Calculated properties

the aqueous oxidation of the Si-Sb bond of SiH2(OH)-SbH2 (a cluster model of antimony-doped silicon) by HO2⁻, 3 further explicit waters, etchant at 1 mol/L, multistep oxidation / r²SCAN-D4/SMD//B3LYP-D4 (remark: this method missed its lab check; the change with temperature is unreliable) / log10 of the reaction rate per bond in 1/s from the Eyring equation at 80 °C with 1 M etchant: 7.3
the gas-phase dissociative ionization e⁻ + PHBr2 → PBr2⁺ + H + 2 e⁻ / B2GP-PLYP-D3(BJ)//ωB97X-D3(BJ) (remark: not checked against measurements) / E_th (thermochemical, 0 K): 11.34 eV
bare TiN(100), reaction Mo(NtBu)2(NMe2)2 → Mo(NtBu)2(NMe2)* + NMe2* (Mo(NtBu)2(NMe2)2 = bis(tert-butylimido)bis(dimethylamido)molybdenum) at a full inhibitor layer of acetic acid (bound by AcOH → C2H3O2* + ½ H2; 5.6 per nm²), 1.78 nm² cell, gas at 10 Pa / transition-state theory on rev-vdW-DF2//r²SCAN+rVV10 (remark: not checked against measurements; a higher saddle may lie on the way; a surface atom is drawn up, over an unknown barrier; from a constrained structure, not a true saddle; its electronic state is in doubt; the inhibitors move aside, over an unknown barrier; with estimated vibrations) / log10 of the surface reaction rate constant relative to the adsorbed state, k in s⁻¹, T = 250 °C: -27.1
transfer of OH from adsorbed Ru(OH) to the Ru(0001) surface, leaving a Ru adatom / RPBE//rev-vdW-DF2 / activation energy (E_a) relative to the adsorbed reactant state: 1.02 eV
tetragonal Sr-Ni-Sn compound SrNi4Sn2 (I4/mcm), relaxed using the r2SCAN functional / PBEsol + Boltzmann transport with a constant mean free path (remark: not checked against measurements) / orbital magnetoresistance with the field perpendicular to the current (three-axis average, field × mean free path = 100 T nm): 3.7 % / orbital magnetoresistance with the field perpendicular to the current (three-axis average, field × mean free path = 1000 T nm): 59 % / orbital magnetoresistance with field parallel to current (average of three axes, B times mean free path = 100 T nm): 1.8 % / orbital magnetoresistance with field parallel to current (average of three axes, B times mean free path = 1000 T nm): 26 %
amorphous Ga-Zn oxide (Ga:Zn = 2:1), Zn atom (neighbours O at 1.82 and 1.97 Å; nearest metal Ga at 2.58 Å; 1.52 Å from the defect) with the most spin in its sphere at an O vacancy (charge +1; the missing O was bonded to 1 Ga and 2 Zn; nearest metals Zn at 1.5 Å, Ga at 2.0 Å, Zn at 2.8 Å, Ga at 3.0 Å and Zn at 3.1 Å) / LAK on r²SCAN geometries (remark: a learned potential made the glass; this form is never the stable one in HSE06) / s-like net spin within the atom's PAW radius: 0.089 electrons / p contribution to the atom's net spin in its projector augmented-wave (PAW) sphere: 0.075 electrons / d-projected spin population within the atomic PAW sphere: 0.014 electrons
amorphous Al2O3 with 7.2 OH per nm², (cyclopentadienyl)indium adsorbed, 1.11 nm² cell / transition-state theory on optB88-vdW//r²SCAN+rVV10 (remark: not checked against measurements; one patch of a glass that a learned potential made; the adsorbed molecule has a nearly broken bond; the slab has a lower form) / Arrhenius E_des for intact molecular desorption at 250 °C: 1.00 eV / log10(k_des/s⁻¹) for molecular desorption at 150 °C: 4.8 / log10(k_des/s⁻¹) for molecular desorption at 250 °C: 7.1 / log10(k_des/s⁻¹) for molecular desorption at 350 °C: 8.6 / log10(k_des/s⁻¹) for molecular desorption at 450 °C: 9.7
gas-phase dissociative ionization e⁻ + P(OEt)2 → P(OEt)⁺ + OEt + 2 e⁻ / CCSD(T)//ωB97X-D3(BJ) (remark: not checked against measurements; a structure keeps a stray imaginary mode) / E_th (thermochemical, 0 K): 11.33 eV
am-InGaZnO4, O atom (bonded to 2 In and 1 Ga; to 2 In and 2 Ga without the defect; 3.30 Å from the defect) at an O vacancy holding one H (charge -1; as H on metal; the missing O was bonded to 1 Ga and 3 Zn; nearest metals Zn at 1.8 Å, Zn at 1.9 Å, Zn at 2.0 Å, Ga at 3.0 Å and In at 3.3 Å) / r²SCAN (remark: not checked against measurements; a learned potential made the glass; it may ionize in a larger cell; metals trap two of the electrons, and in HSE06 such forms are almost never as stable as charge +1; without the cell's charged background, about 0.2 eV higher per unit of positive charge; with the core hole its sign may differ) / ΔE_B(O 1s, initial state) with respect to the pristine-film O average: -0.29 eV / defect-induced initial-state shift in the O 1s binding energy of the same atom: -0.21 eV
gaseous TMDSO⁺, doublet, cation of: 1,1,3,3-tetramethyldisiloxane / ωB97X-D3(BJ) / minimum bond length d_min(Si–O): 1.580 angstrom / maximum bond length d_max(Si–O): 1.718 angstrom
reaction of the silicon oxynitride model cluster Si(NH2)(OH)2-OSiH3 with aqueous F⁻ to break the Si–O bond, 3 additional explicit H₂O, etchant at 1 mol L⁻¹, associative reaction path / ωB97M-V/C-PCM//B3LYP-D4 (remark: this method missed its lab check) / G_rel of the reactant complex (RC) at 25 °C, with the infinitely separated reactants set to zero: 10.8 kJ mol⁻¹ / free energy of the Si–F bond-forming transition state TS1 relative to the isolated reactants at 25 °C: 39.0 kJ mol⁻¹ / relative Gibbs energy of the intermediate adduct (25 °C, separated reactants taken as zero): 20.6 kJ mol⁻¹ / free energy of the second transition state (Si–O bond breaking) relative to the isolated reactants at 25 °C: 58.5 kJ mol⁻¹ / Gibbs free energy change from the separated reactants to the product complex at 25 °C: 12.6 kJ mol⁻¹
GaSb (F-43m), intrinsic stacking fault on (111), under 3% compressive strain along the plane's normal, counting the work against that constant stress / PBEsol on r²SCAN geometries (remark: not checked against measurements) / planar fault energy: 59.3 mJ/m²
hexagonal aluminum nitride (AlN) (P63mc), wurtzite, equibiaxial tensile strain in the (0001) plane, out-of-plane stress relaxed / PBEsol / average biaxial true stress at 0.8% equibiaxial strain: 3.50 GPa / average biaxial true stress at 2% equibiaxial strain: 8.32 GPa / average biaxial true stress at 4% equibiaxial strain: 15.2 GPa / average biaxial true stress at 5% equibiaxial strain: 17.9 GPa / average biaxial true stress at 6% equibiaxial strain: 20.2 GPa / average biaxial true stress at 6.5% equibiaxial strain: 20.9 GPa
Hf0.5Zr0.5O2:Ti (6.25 cat%) in the monoclinic P21/c phase, epitaxial constraint: polar phase (111), biaxial strain -1%, orientation of lowest energy for this phase, 1 SQS, Hf15Zr15Ti2O64 / PBEsol (remark: not checked against measurements; the monoclinic phase is strongly distorted) / mean static relative permittivity at constant strain: 24.2 / static permittivity normal to the film at fixed strain, with its long axis at about 55° to the film's normal, its twofold axis at about 55° to the film's normal and the normal within its acute angle: 22.2 / direction-averaged optical permittivity: 5.22 / lowest principal static κ at fixed strain: 17.2 / intermediate principal low-frequency dielectric constant at constant strain, ionic plus electronic: 23.9 / greatest principal value of the static relative permittivity tensor at zero strain change: 31.5
GaN:Lu (8.33 cat%), layered hexagonal structure with the layers fixed flat, ε_xx = ε_yy = 0% referred to the wurtzite phase's (0001) plane, one SQS realization, Ga44Lu4N48 / r²SCAN+rVV10 / volume per cation site: 22.77 Å^3 / axial ratio: 1.574 / average biaxial film stress σ_f (compressive negative): -18.0 GPa
gaseous CuI, name: copper monoiodide / r²SCAN-D4//ωB97X-D3(BJ) (remark: includes a large, rough spin-orbit shift) / ionisation energy (vertical): 8.72 eV